HISS gives Zn3CdIn2P2N8 [P1] (remark: doubtful: it includes the strain energy of another functional's geometry) an energy of mixing from Zn2InPN4 and Cd2InPN4 in the Pmn21 structure of 13.20 meV/atom.